Computed values

Compound  Space group  Theory  Result
Al₂Co₅Ni  I4/mmm  BEEF-vdW  mean density of states in a window of roughly ±0.2 eV centred on EF 1.338 states/eV per atom; spin polarization ratio near the Fermi energy -83.90 %; largest on-site spin moment 1.383 μB
In2NSb  R3m  LDA  mean density of states in a window of roughly ±0.2 eV centred on EF 0.328 states/eV per atom; mean Fermi velocity ⟨vF⟩ 4.701 10⁵ m/s